First-principles data

CuMnVO4 (space group Cmcm), (111) surface, ending in half a plane of Mn over O by r²SCAN+U → sphere-integrated magnetisation of the outermost manganese atoms 3.91 Bohr magnetons
(10-2)-oriented CoInS3Ti surface (space group P2_1/m), outermost layer S (out of TiS), subsurface Ti (out of TiS) and InS by DFT-r2SCAN → sphere-integrated magnetisation of the outermost cobalt atoms 1.69 Bohr magnetons
(21-30)-oriented rubidium nickel tribromide surface (space group P6_3/mmc), outermost layer a half-occupied layer of Br, subsurface Br (out of RbBr), Rb (out of RbBr), a half-occupied layer of Br, 2 Ni, 2 Br, RbBr, RbBr, 2 Br and 2 Ni by r²SCAN+U+rVV10 → sphere-integrated magnetisation of the outermost nickel atoms 1.63 Bohr magnetons
(010)-oriented gadolinium disilicate surface (space group P2_1/c), outermost layer O (out of GdO), subsurface a half-occupied layer of O, a half-occupied layer of O, Si, O, Gd (out of GdO) and GdSiO by DFT-r2SCAN → sphere-integrated magnetisation of the outermost gadolinium atoms 6.83 Bohr magnetons
(101)-oriented As2Mn3 surface (space group C2/m), outermost layer As, subsurface As and 2 Mn by DFT-r2SCAN → sphere-integrated magnetisation of the outermost manganese atoms 4.10 Bohr magnetons
(11-2)-oriented nickel hexathiohypodiphosphate surface (space group C2/m), outermost layer S, subsurface S, Ni, P and S by r²SCAN+rVV10 → sphere-integrated magnetisation of the outermost nickel atoms 0.03 Bohr magnetons
Fe7Ir (space group P4/mmm), (101) surface, ending in half a plane of Fe over 2 Fe and FeIr by DFT-r2SCAN → sphere-integrated magnetisation of the outermost iron atoms 3.03 Bohr magnetons, sphere-integrated magnetisation of the outermost iridium atoms 0.72 Bohr magnetons
(110)-oriented beta-gadolinium dihydride surface, outermost layer GdH2, subsurface GdH2 by DFT-r2SCAN → sphere-integrated magnetisation of the outermost gadolinium atoms 6.91 Bohr magnetons
(131)-oriented B3CoMn surface (space group Cmcm), outermost layer CoB3, subsurface Mn by DFT-r2SCAN → sphere-integrated magnetisation of the outermost cobalt atoms 0.95 Bohr magnetons, sphere-integrated magnetisation of the outermost manganese atoms 2.92 Bohr magnetons
(10-10)-oriented Mn3Ni surface (space group P6_3/mmc), outermost layer 2 Mn, subsurface MnNi by DFT-r2SCAN → sphere-integrated magnetisation of the outermost manganese atoms 3.80 Bohr magnetons, sphere-integrated magnetisation of the outermost nickel atoms 0.36 Bohr magnetons
(110)-oriented FePd5 surface (space group Cmmm), outermost layer a half-occupied layer of Fe, subsurface Pd by DFT-r2SCAN → sphere-integrated magnetisation of the outermost iron atoms 3.54 Bohr magnetons, sphere-integrated magnetisation of the outermost palladium atoms 0.32 Bohr magnetons
Mo4CrSi3 (space group I4/mcm), (110) surface, ending in half a plane of Si over 2 Mo by DFT-r2SCAN → sphere-integrated magnetisation of the outermost chromium atoms 2.13 Bohr magnetons
CsCrP2O7 (space group P21/c), (001) surface, ending in O over O and Cs by r²SCAN+U → sphere-integrated magnetisation of the outermost chromium atoms 2.33 Bohr magnetons
(001)-oriented Gd2O6W surface (space group P2_12_12_1), outermost layer O, subsurface O, O and W by DFT-r2SCAN → sphere-integrated magnetisation of the outermost gadolinium atoms 6.75 Bohr magnetons
(01-1)-oriented O10SrV4 surface (space group P-1), outermost layer O (out of VO), subsurface V (out of VO) and O by r²SCAN+U → sphere-integrated magnetisation of the outermost vanadium atoms 0.66 Bohr magnetons
CsAgUTe3 (space group Cmcm), (010) surface, ending in half a plane of Cs over 2 Te by r²SCAN+rVV10 → sphere-integrated magnetisation of the outermost uranium atoms 2.19 Bohr magnetons
(110)-oriented MnO5Se2 surface (space group C2/c), outermost layer Se, subsurface O by r²SCAN+U → sphere-integrated magnetisation of the outermost manganese atoms 4.21 Bohr magnetons
(01-1)-oriented Co2O10P3 surface (space group P-1), outermost layer O, subsurface Co2O3 by r²SCAN+U → sphere-integrated magnetisation of the outermost cobalt atoms 2.71 Bohr magnetons
Na3Fe(CO3)(PO4) (space group P21/m), (010) surface, ending in half a plane of Na over O by r²SCAN+U → sphere-integrated magnetisation of the outermost iron atoms 3.33 Bohr magnetons
(112)-oriented Co2GaZn surface (space group I4/mmm), outermost layer Co2GaZn, subsurface Co2GaZn by DFT-r2SCAN → sphere-integrated magnetisation of the outermost cobalt atoms 1.62 Bohr magnetons
(010)-oriented CoSc2Si2 surface (space group C2/m), outermost layer CoSc2Si2, subsurface CoSc2Si2 by DFT-r2SCAN → sphere-integrated magnetisation of the outermost cobalt atoms 1.31 Bohr magnetons
Zr2CoH5 (space group P4/ncc), (211) surface, ending in H over H and H by DFT-r2SCAN → sphere-integrated magnetisation of the outermost cobalt atoms 1.31 Bohr magnetons
BiAlIrO6 (space group P-31c), (0001) surface, ending in half a plane of Bi over 3 O by DFT-r2SCAN → sphere-integrated magnetisation of the outermost iridium atoms 0.90 Bohr magnetons
TmNi4Au (space group F-43m), (110) surface, ending in half a plane of Ni over TmNi2Au by DFT-r2SCAN (remark: 4f moments left out) → sphere-integrated magnetisation of the outermost nickel atoms 0.62 Bohr magnetons
SmCrS3 (space group Pnma), (001) surface, ending in S over Sm by DFT-r2SCAN (remark: 4f moments left out) → sphere-integrated magnetisation of the outermost chromium atoms 2.75 Bohr magnetons
FePd2 (space group I4/mmm), (001) surface, ending in Pd over Fe by DFT-r2SCAN → sphere-integrated magnetisation of the outermost palladium atoms 0.36 Bohr magnetons, sphere-integrated magnetisation of the outermost iron atoms 3.36 Bohr magnetons
(01-12)-oriented O8Ru2Sr surface (space group R-3), outermost layer O, subsurface O, Ru, O, O and Sr by DFT-r2SCAN → sphere-integrated magnetisation of the outermost ruthenium atoms 0.22 Bohr magnetons
(010)-oriented MnO6Sr2W surface (space group P2_1/c), outermost layer O, subsurface O by r²SCAN+U → sphere-integrated magnetisation of the outermost manganese atoms 3.97 Bohr magnetons
(100)-oriented dicobalt phosphide surface (space group Pnma), outermost layer Co, subsurface Co, P, P, Co, Co and Co by DFT-r2SCAN → sphere-integrated magnetisation of the outermost cobalt atoms 1.37 Bohr magnetons
(1-11)-oriented AgF6Mo surface (space group P-1), outermost layer F, subsurface 2 F by r²SCAN+U → sphere-integrated magnetisation of the outermost molybdenum atoms 0.51 Bohr magnetons
(10-1)-oriented CoMoO6Sr2 surface (space group P-1), outermost layer a half-occupied layer of Co, subsurface SrO2 by r²SCAN+U → sphere-integrated magnetisation of the outermost cobalt atoms 2.33 Bohr magnetons
Gd2CBr (space group P63/mmc), (10-10) surface, ending in Br (out of Gd2Br) over 2 Gd (out of Gd2Br) and 2 C by DFT-r2SCAN → sphere-integrated magnetisation of the outermost gadolinium atoms 7.00 Bohr magnetons